DFT results

[DFT-r2SCAN] IrThSi in P4/nmm, #129: net magnetic moment μ = 0.31 Bohr magnetons per atom
[r²SCAN, of the electrons alone, at long wavelengths] Tl₃PO₄ in P6₃, #173: index of refraction (n) = 2.066, birefringence δ = 0.056
[r²SCAN+rVV10] InLiTe₂ in I4₁/amd, #141: net magnetic moment μ = 0.00 Bohr magnetons per atom
[r²SCAN+rVV10] demicheleite-(Cl) (BiSCl): ρ = 6.32 g/cm^3, E_coh = 3.11 eV/atom [experiment: density = 6.04 g/cm³ (298 K, X-ray)]